Simulation summary

At the r2SCAN+U+rVV10 level, the (3-1-21) rhombohedral copper dinitrate surface (space group R-3) (remark: perhaps lowered by a distortion) shows a surface energy of 0.30 J m⁻². At the r2SCAN+rVV10 level, the (0 0 1) tetragonal La₅InSe₄ surface (space group I4/m) shows a surface energy of 0.74 J m⁻². At the r2SCAN+U level, the (1 0 1) Ruddlesden-Popper Sr₃Fe₂O₆ surface shows a surface energy of 0.91 J m⁻². At the r2SCAN meta-GGA level, the (01-13) trigonal SrLaCuZnSi₂ surface (space group P3m1) shows a surface energy of 1.05 J m⁻². At the r2SCAN meta-GGA level, the (1 1 -1) monoclinic Cs₁₃LiMgGe₁₆ surface (space group P2₁/c) (remark: may be polar) shows a surface energy of 0.29 J m⁻². According to r2SCAN meta-GGA, the (0 1 1) orthorhombic HfZrSiN₄ surface (space group Imma) has a surface energy of 1.53 J m⁻². According to r2SCAN meta-GGA, the (1 0 1) monoclinic Rb₃Sc₈S₁₂ surface (space group C2/m) has a surface energy of 0.43 J m⁻². At the r2SCAN+rVV10 level, the (1 1 1) cubic trisodium arsenide surface (space group Fm-3m) shows a surface energy of 0.42 J m⁻².